AgCuF₄ (P2₁/c, monoclinic), (001) facet, 8.0 Å thick film; DFT-PBE (remark: doubtful: it includes the strain energy of another functional's geometry); surface energy: 0.1 J/m²
PdIn, film, in (110) orientation,, approximately 14 Å thick, with Mg on the outermost In sites; DFT-PBEsol; mean distance to the nearest neighbour: 2.754 Å; height between the outermost atoms: 11.54 Å; distance from a replaced site to the nearest atom of the rest of the film: 2.818 Å
NbNO (C2/m, monoclinic); DFT-PBE; mean distance from Nb to its 6 nearest neighbours: 2.076 Å
arsenic triselenide (As₂Se₃) (C2/m, monoclinic), isolated sheet, 1-layer slab; MACE-MPA-0+D3(BJ) (machine-learned potential); formation energy: 0.0 eV per atom
Nb₃AsP₂ (Imm2, orthorhombic), Pb_As defect (site 2 of 2), 25% Pb doping; DFT-PBEsol; density of states within about 0.4 eV of the Fermi level: 0.338 states/eV per atom
TiNbN2 (I41/amd), (001) surface, 4.3 Å film; DFT-PBEsol; surface energy: 1.4 J/m²
niobium phosphide (NbP) (P-6m2, hexagonal), (11-20) facet, 8.2 Å thick film; DFT (LDA); work function: 4.3 eV
Ga₂AlAs₃ (P3m1, trigonal), neutral Ga_Al defect, relative to the pure elements, supercell of 24 atoms; SCAN (remark: doubtful: it includes the strain energy of another functional's geometry); formation energy: 0.5 eV